Calculated properties

Within r2SCAN+U, CsCoO2 [C2/c, No. 15] is found to have an energy above competing phases of 31 meV/atom.
Within DFT-r2SCAN, ScMgPt2 [P4/mmm, No. 123] is found to have an energy above competing phases of 41 meV/atom, a cohesive energy of 5.37 eV/atom and a states at Fermi level of 0.39 per eV per atom.
Within r2SCAN+rVV10, AgAuHgP2 [Cmcm, No. 63] is found to have an energy above competing phases of 10 meV/atom.
Mg2MnO3 [P2/c, No. 13] was studied in r2SCAN+U, where its energy above competing phases equals 15 meV/atom.
Ba2Sr2As2Te [R-3m] was studied in r2SCAN+rVV10, where its energy above competing phases equals 4 meV/atom.
Within r2SCAN+U, Li3NiMn2F12 [I4_1md, No. 109] is found to have an energy above competing phases of 23 meV/atom.
Within DFT-r2SCAN, lithium aluminate [P6_3mc, No. 186] is found to have an energy above competing phases of 40 meV/atom.
Within r2SCAN+rVV10, Mn2CrTi2N5 [R3m, No. 160] is found to have an energy above competing phases of 59 meV/atom and a cohesive energy of 5.65 eV/atom.
TiMo4B15 [R3m] was studied in DFT-PBE, where its energy above competing phases equals 64 meV/atom and its cohesive energy equals 6.58 eV/atom.
Within DFT-HSE06, Na2CdO2 [Pna2_1, No. 33] is found to have an energy above competing phases of 20 meV/atom.
Within r2SCAN+U, PbNiPdF6 [P2_1, No. 4] is found to have an energy above competing phases of 65 meV/atom.
MnCrVS3 [Cc, No. 9] was studied in DFT-r2SCAN, where its energy above competing phases equals 51 meV/atom.
Fe2O(PO4) [I4_1md, No. 109] was studied in DFT-r2SCAN, where its energy above competing phases equals -34 meV/atom.
Within r2SCAN+D4, Si2H4Cl3 [P1] is found to have an energy above competing phases of 126 meV/atom.
Within DFT-r2SCAN, MnNi2Pd [P4/mmm] is found to have an energy above competing phases of 61 meV/atom and a states at Fermi level of 0.48 per eV per atom.
CrVO3 [P1] was studied in r2SCAN+rVV10, where its energy above competing phases equals 12 meV/atom.
Within DFT-r2SCAN, NbPtB [Cmcm, No. 63] is found to have an energy above competing phases of 8 meV/atom and a states at Fermi level of 0.38 per eV per atom.
Within DFT-PBE, ZrAuIn [F-43m] is found to have an energy above competing phases of -26 meV/atom.
Within r2SCAN+rVV10, KBaAs [P63/mmc] is found to have an energy above competing phases of -55 meV/atom.
BaBeSi2Te6 [P1, No. 1] was studied in r2SCAN+rVV10, where its energy above competing phases equals 23 meV/atom.
Within DFT-r2SCAN, ScZrTaB6 [Amm2, No. 38] is found to have an energy above competing phases of 28 meV/atom and a states at Fermi level of 0.12 per eV per atom.
K2SbAs3Te2 [P-1, No. 2] was studied in r2SCAN+rVV10, where its energy above competing phases equals 30 meV/atom.
Within DFT-r2SCAN, CsCuSe4 [P21] is found to have an energy above competing phases of 7 meV/atom.
aluminum tetraoxycarbide [Cmc2_1, No. 36] was studied in DFT-r2SCAN, where its energy above competing phases equals -2 meV/atom and its cohesive energy equals 6.22 eV/atom.